{"formula": "Ge-I", "case": "carbon–fluorine defect pair (C_{Ge}–Fᵢ), at the measured lattice, charge +1, Cs symmetry, local vibrational mode: the highest of 4", "xc": "r²SCAN", "proportion of the vibrational mode's kinetic energy localised on the carbon of the defect": 0.88, "proportion of the vibrational mode's kinetic energy localised on the fluorine of the defect": 0.06, "squared amplitude of the normalized mass-weighted eigenvector on a Ge atom 1.87 Å from the defect F": 0.03, "displacement angle θ relative to ⟨111⟩ (defect C) [°]": 17}
{"formula": "bare (111)-oriented Ir", "case": "band of the symmetric N-C stretch of CH3 bonded to N (4 modes per cell) at the reacting site after the step Hf(NMe2)4 → Hf(NMe2)3* + NMe2*, simulation cell of 1.0 nm²", "xc": "PBEsol", "remark": "not checked against measurements; the product may have lower forms", "absolute IR intensity A per cell (E-field perpendicular to the surface) [km/mol]": 40}